Simulation summary

[r2SCAN+rVV10] model SiOCH: methylated a-SiO2, 2.8 Si-CH3 nm⁻², 1.4 OH nm⁻², reaction [C4H12NSi]* + RuCpEt(CO)2 → [C4H12NSi]Ru(C5H5)Et(CO)* + CO (RuCpEt(CO)2 = dicarbonyl(cyclopentadienyl)(ethyl)ruthenium) at a full inhibitor layer of bis(dimethylamino)dimethylsilane (bound by SiMe2(NMe2)2 + H* → SiC4H12N* + C2H7N; 0.7 per nm²), 1.45 nm² cell (remark: not checked against measurements; from a constrained structure, not a true saddle; one patch of a glass that a learned potential made; the slab may have a lower form): energy of the transition state with respect to the separated reactants = 1.87 eV, activation barrier from the adsorbed state = 2.53 eV
[rev-vdW-DF2 on r2SCAN+rVV10 geometries] fluorinated silicate glass (SiOF) containing 7 at.% F (Si36F8O68 cell), reaction Si-F + H2 → Si-H + HF of one molecule with one Si-F bond, at one 1.59 Å bond picked as typical, with the attacked Si bonded to 1 F and 3 O, and the leaving F to 1 Si (remark: barely checked against measurements; the glass is a bond-switching model; probably about 0.2 eV too low, to judge by coupled cluster on molecules): ΔE‡ (relative to the separated gas molecule and glass) = 2.48 eV, ETS − E(lowest state of the molecule beside the bond) = 2.58 eV
[optB88-vdW//r2SCAN+rVV10] W (110), bare, reaction Hf(NMe2)4 → Hf(NMe2)3* + NMe2* (Hf(NMe2)4 = tetrakis(dimethylamido)hafnium) at a full inhibitor layer of butylamine (bound by BuNH2 → C4H10N* + ½ H2; 6.1 per nm²), 1.48 nm² cell (remark: not checked against measurements; a surface atom is drawn up, over an unknown barrier; from a constrained structure, not a true saddle): energy of the transition state with respect to the separated reactants = 8.78 eV, activation barrier from the adsorbed state = 9.56 eV, shift of the transition-state energy by the inhibitor, inhibited less uninhibited surface, each at its best site = 11.74 eV
[r2SCAN+rVV10] Cu (111), bare, reaction Hf(NMe2)4 → Hf(NMe2)3* + NMe2* (Hf(NMe2)4 = tetrakis(dimethylamido)hafnium) at a full inhibitor layer of HCOOH (bound by HCOOH → CHO2* + ½ H2; 6.7 per nm²), 1.48 nm² cell (remark: not checked against measurements; a lower path may exist; the inhibitors move aside, over an unknown barrier): energy of the transition state with respect to the separated reactants = -0.31 eV, activation barrier from the adsorbed state = 0.59 eV
[rev-vdW-DF2//r2SCAN+rVV10] amorphous HfO2 with 6.7×10¹⁴ OH/cm², reaction O-H* + Hf(OtBu)4 → O-Hf(OtBu)3* + tBuOH (Hf(OtBu)4 = tetrakis(tert-butoxo)hafnium) at a full inhibitor layer of bis(dimethylamino)dimethylsilane (bound by SiMe2(NMe2)2 + H* → SiC4H12N* + C2H7N; 1.7 per nm²), 1.19 nm² cell (remark: not checked against measurements; a higher saddle may lie on the way; a surface atom is drawn up, over an unknown barrier; an unconfirmed saddle; one patch of a glass that a learned potential made): energy of the transition state with respect to the separated reactants = 0.72 eV, shift of the transition-state energy by the inhibitor, inhibited less uninhibited surface, each at its best site = 2.22 eV
[r2SCAN+rVV10] amorphous TiO2 with 4.1×10¹⁴ OH/cm², reaction O-H* + MoCl5 → O-MoCl4* + HCl at a full inhibitor layer of 3-hexyne (bound by hexyne + H* → C6H11*; 2.7 per nm²), 1.46 nm² cell (remark: not checked against measurements; from a constrained structure, not a true saddle; one patch of a glass that a learned potential made): energy of the transition state with respect to the separated reactants = -0.41 eV, activation barrier from the adsorbed state = 0.58 eV, shift of the transition-state energy by the inhibitor, inhibited less uninhibited surface, each at its best site = 0.58 eV
[PBE0-D3(BJ) on r2SCAN+rVV10 geometries] Y2Si2O7 with an amorphous structure, reaction Si-O + H2O → Si-OH + H-O of one molecule with one Si-O bond, at one 1.57 Å bond picked for a low transition state, with the attacked Si bonded to 4 O, and the leaving O to 1 Si and 1 Y at an angle of 139° to the bond (remark: barely checked against measurements; a learned potential made the glass; other bonds change too; probably about 0.2 eV too low, to judge by coupled cluster on molecules; the search is unsure in glasses with a metal; the highest of 2 saddles; the attacked bond doesn't fully break; includes a lasting rearrangement of the glass; a higher saddle may lie on the way): ΔE‡ (relative to the separated gas molecule and glass) = -0.10 eV
[optB88-vdW//r2SCAN+rVV10] β-Si3N4(0001) slab carrying 6.0 OH and 6.0 NH surface groups per nm², reaction O-H* + MoO2Cl2 → O-MoO2Cl* + HCl at a full inhibitor layer of bis(dimethylamino)dimethylsilane (bound by SiMe2(NMe2)2 + H* → SiC4H12N* + C2H7N; 2.0 per nm²), less one molecule per cell,, 1.50 nm² cell (remark: not checked against measurements; the slab has a lower form): energy of the transition state with respect to the separated reactants = 0.01 eV, activation barrier from the adsorbed state = 0.99 eV, reaction energy with the products still adsorbed, referenced to the separated reactants = -0.75 eV, net reaction energy with reactants and products at infinite separation = -0.19 eV
[ωB97M-V//r2SCAN+rVV10] hydroxylated monoclinic ZrO2(-111), with 4.5 bridging OH per nm², reaction O-H* + Ru(EtCp)2 → O-Ru(EtCp)* + EtCpH (Ru(EtCp)2 = bis(ethylcyclopentadienyl)ruthenium) at a full inhibitor layer of butanethiol (bound by BuSH + OH* → C4H9S* + H2O; 3.0 per nm²), 1.33 nm² cell (remark: not checked against measurements; from a constrained structure, not a true saddle): energy of the transition state with respect to the separated reactants = 2.92 eV, activation barrier from the adsorbed state = 3.99 eV, shift of the transition-state energy by the inhibitor, inhibited less uninhibited surface, each at its best site = 1.91 eV
[optB88-vdW//r2SCAN+rVV10] amorphous Al2O3 with 7.2×10¹⁴ OH/cm², reaction [CH3O3S]* + MoCl5 → Cl* + [CH3O3S]MoCl4 at a full inhibitor layer of methanesulfonic acid (bound by MeSO3H + OH* → CH3SO3* + H2O; 3.6 per nm²), less one molecule per cell,, 1.11 nm² cell (remark: not checked against measurements; from a constrained structure, not a true saddle; one patch of a glass that a learned potential made; the slab has a lower form): energy of the transition state with respect to the separated reactants = -0.29 eV, activation barrier from the adsorbed state = 0.92 eV
[r2SCAN on r2SCAN+rVV10 geometries] BPSG with an atomic ratio B:P:Si = 3:2:14 (modeled as Si28B6P4O75), reaction B-O + HF → B-F + H-O of one molecule with one B-O bond, at one 1.36 Å bond picked for a low transition state, with the attacked B bonded to 3 O, and the leaving O to 1 B and 1 Si at an angle of 139° to the bond (remark: barely checked against measurements; the glass is a bond-switching model; probably about 0.2 eV too low, to judge by coupled cluster on molecules; the attacked bond doesn't fully break): ΔE‡ (relative to the separated gas molecule and glass) = 0.66 eV, ETS − E(lowest state of the molecule beside the bond) = 1.00 eV
[r2SCAN+rVV10] carbon-doped oxide (SiCOH) with two CH3 for every three Si (amorphous Si27C18O45H54 model), reaction Si-CH3 + H2S → Si-SH + CH4 of one molecule with one Si-CH3 bond, lowest found in a search over such bonds (remark: barely checked against measurements; the glass is a bond-switching model; probably about 0.2 eV too low, to judge by coupled cluster on molecules): ΔE‡ (relative to the separated gas molecule and glass) = 1.97 eV
[r2SCAN+rVV10] Ru (0001), bare, reaction [C2H3O2]* + Hf(NEtMe)4 → NEtMe* + [C2H3O2]Hf(NEtMe)3* (Hf(NEtMe)4 = tetrakis(ethylmethylamido)hafnium) at a full inhibitor layer of acetic acid (bound by AcOH → C2H3O2* + ½ H2; 7.6 per nm²), less one molecule per cell,, 1.57 nm² cell (remark: not checked against measurements; from a constrained structure, not a true saddle): energy of the transition state with respect to the separated reactants = 2.08 eV, activation barrier from the adsorbed state = 2.83 eV
[r2SCAN+rVV10] Si32C16O48H32 model of organosilicate glass (SiCOH) in which one bridge in four is CH2, reaction Si-O + HCl → Si-Cl + H-O of one molecule with one Si-O bond, at one 1.63 Å bond picked for a low transition state, with the attacked Si bonded to 3 O and 1 C, and the leaving O to 2 Si at an angle of 130° to the bond (remark: barely checked against measurements; the glass is a bond-switching model; probably about 0.2 eV too low, to judge by coupled cluster on molecules; the attacked bond doesn't fully break): ΔE‡ (relative to the separated gas molecule and glass) = 0.83 eV, ETS − E(lowest state of the molecule beside the bond) = 1.31 eV
[optB88-vdW//r2SCAN+rVV10] Mo (110), bare, reaction C6H17N2Si* + H2O → SiMe2(NMe2)2 + OH* at a full inhibitor layer of bis(dimethylamino)dimethylsilane (bound by SiMe2(NMe2)2 → SiC6H17N2* + ½ H2; 2.0 per nm²), 1.54 nm² cell (remark: r2SCAN+rVV10 missed its lab check on layers' densities and losses): energy of the transition state with respect to the separated reactants = 0.30 eV
[HSE06-D3(BJ)//r2SCAN+rVV10] amorphous InGaZnO4 with 6.9×10¹⁴ OH/cm², reaction O-H* + MoO2Cl2 → O-MoOCl2(OH)*, 1.16 nm² cell (remark: r2SCAN+rVV10 missed its lab check on barriers; a lower path may exist; one patch of a glass that a learned potential made; the slab has a lower form): energy of the transition state with respect to the separated reactants = -1.23 eV